DFT results

With HSE, we obtain for TaRuSi (P-6m2) (remark: doubtful: it includes the strain energy of another functional's geometry) a formation enthalpy of -0.7 eV per atom.

With MACE-MPA-0 (machine-learned potential), we obtain for CsAuSe2 (P4/mbm) a formation enthalpy of -0.6 eV per atom.

Calculations on W<sub>2</sub>Co<sub>5</sub>Ir<sub>5</sub> (Pmmm) ((1,1) superlattice) with DFT-LDA (remark: doubtful: it includes the strain energy of another functional's geometry) yield a formation enthalpy of -0.1 eV per atom.

Calculations on Ba<sub>2</sub>LiCuAs<sub>2</sub> (Amm2) ((2,2) superlattice) with GGA-PBEsol yield a formation enthalpy of -0.7 eV per atom.

Calculations on HfTiCl<sub>6</sub> (P-31m) with DFT-LDA (remark: doubtful: it includes the strain energy of another functional's geometry) yield a formation enthalpy of -2.2 eV per atom.

With GGA-PBEsol, we obtain for MgSiAsP (P-4) ((2,2) superlattice) a formation enthalpy of -0.3 eV per atom.

Calculations on Hf<sub>2</sub>Sn<sub>2</sub>S<sub>2</sub>Se<sub>5</sub>Te (P3m1) ((2,2) superlattice) with GGA-PBEsol (remark: doubtful: it includes the strain energy of another functional's geometry) yield a formation enthalpy of -0.8 eV per atom.

With r²SCAN, we obtain for CuAl<sub>5</sub> (P4/mmm) a formation enthalpy of -0.1 eV per atom.

With RPA@r2SCAN, we obtain for VMoB<sub>3</sub> (Amm2) ((1,1) superlattice) a formation enthalpy of -0.6 eV per atom.

Calculations on ZnHg2SSe2 (Cmc21) with SG4 yield a formation enthalpy of -0.3 eV per atom.

With HSE, we obtain for Ba4AgAuO4F2 (C2/m) a formation enthalpy of -2.4 eV per atom.

With r²SCAN, we obtain for U<sub>2</sub>BiSbTe<sub>2</sub> (P2<sub>1</sub>/m) ((2,2) superlattice) a formation enthalpy of -0.9 eV per atom.

Calculations on AgAuAl<sub>2</sub> (Pm) ((1,1) superlattice) with r²SCAN yield a formation enthalpy of -0.2 eV per atom.

With HSE, we obtain for SnGe<sub>4</sub>C (Cm) (remark: doubtful: it includes the strain energy of another functional's geometry) a formation enthalpy of 0.4 eV per atom.

Calculations on CuScS<sub>2</sub> (I-42d) with GGA-PBEsol yield a formation enthalpy of -1.2 eV per atom.

Calculations on MAX-phase Ti<sub>2</sub>GaC with SevenNet-0 (machine-learned potential) yield a formation enthalpy of -0.8 eV per atom.

With r²SCAN, we obtain for TiFe<sub>2</sub>Ga (P4/mmm) (remark: doubtful: it relaxed to a cell whose proportions differ from the given one's by over 8%) a formation enthalpy of -0.2 eV per atom.

Calculations on Nb<sub>2</sub>CrRh (P4/mmm) with MACE-MPA-0 (machine-learned potential) yield a formation enthalpy of -0.2 eV per atom.

With GGA-PBEsol, we obtain for LuScMn<sub>2</sub>Ru<sub>2</sub>Si<sub>4</sub> (C222) a formation enthalpy of -0.7 eV per atom.

With r²SCAN, we obtain for RbZnP (P63/mmc) a formation enthalpy of -0.6 eV per atom.

With DFT-LDA, we obtain for Ti2MgZnGa2 (P-3m1) (2 + 2 superlattice) a formation enthalpy of -0.3 eV per atom.

Calculations on Cs<sub>2</sub>PdSb<sub>2</sub> (Cmcm) with HSE yield a formation enthalpy of -0.6 eV per atom.

With r²SCAN, we obtain for RhAuCd<sub>2</sub>In<sub>2</sub> (P4mm) ((3,3) superlattice) a formation enthalpy of -0.2 eV per atom.

Calculations on V<sub>3</sub>Mo<sub>3</sub>Si<sub>2</sub> (R32) ((1,1) superlattice) with HSE yield a formation enthalpy of -0.6 eV per atom.

With rMS-RPBEl, we obtain for Pt<sub>3</sub>Rh<sub>3</sub>Mg<sub>4</sub>In<sub>2</sub> (P4/mmm) ((1,1) superlattice) (remark: doubtful: it includes the strain energy of another functional's geometry) a formation enthalpy of -0.6 eV per atom.

Calculations on Ni<sub>2</sub>PdPtSi<sub>2</sub> (P4mm) ((1,1) superlattice) with DFT-LDA yield a formation enthalpy of -0.7 eV per atom.

With r²SCAN, we obtain for Sn<sub>2</sub>Ge<sub>2</sub>SPoTe<sub>2</sub> (Fmm2) ((1,1) superlattice) a formation enthalpy of -0.1 eV per atom.

With r²SCAN, we obtain for Fe<sub>4</sub>Ti<sub>2</sub>SiGe (P4/mmm) ((3,3) superlattice) a formation enthalpy of -0.4 eV per atom.

With GGA-PBEsol, we obtain for SrAgBiS<sub>3</sub> (P2<sub>1</sub>/m) a formation enthalpy of -0.9 eV per atom.

With PET-OMat-S (machine-learned potential), we obtain for ZrSnSe4 (I-4) (remark: doubtful: it relaxed to a cell whose proportions differ from the given one's by over 8%) a formation enthalpy of -0.7 eV per atom.

With GGA-PBEsol, we obtain for Nb<sub>4</sub>Te<sub>4</sub>SeS (P2/m) ((2,2) superlattice) a formation enthalpy of -0.7 eV per atom.

With rSCAN, we obtain for BeGa<sub>2</sub>Te<sub>4</sub> (I-4) (remark: doubtful: it includes the strain energy of another functional's geometry) a formation enthalpy of -0.4 eV per atom.